DFT results

According to PET-OMat-S (machine-learned potential), Ga7NP3As3 in R3m, no. 160 has a wavenumber of the lowest-lying optical phonon at the Brillouin zone centre (negative if imaginary) of 37.13 cm^-1.
According to PBEsol, ZrAlGa2 in P4/mmm, no. 123 has a wavenumber of the lowest-lying optical phonon at the Brillouin zone centre (negative if imaginary) of 120.0 cm^-1.